{"compound": "low-density amorphous structure of InGaZnO₄ at 5.24 grams per cubic centimetre", "system": "In atom (neighbours O at 2.14, 2.15, 2.18, 2.33 and 2.54 Å; nearest metal Zn at 2.99 Å; 2.01 Å from the defect) with the most spin in its sphere at an O vacancy (charge +1; the missing O was bonded to 2 In and 1 Zn; nearest metals In at 2.0 Å, In at 2.0 Å, Zn at 2.2 Å, Zn at 3.1 Å and Ga at 3.1 Å)", "method": "LAK on r²SCAN geometries", "remark": "not checked against measurements; a learned potential made the glass; the isotropic part lacks core polarization; this form is never the stable one in HSE06", "Fermi contact term for ¹¹⁵In [MHz]": 3139, "¹¹⁵In hyperfine coupling tensor principal component (smallest in magnitude) [MHz]": 3071, "middle eigenvalue of the In-115 hyperfine matrix (ordered by magnitude) [MHz]": 3074, "¹¹⁵In A-tensor principal value (largest by absolute value) [MHz]": 3273}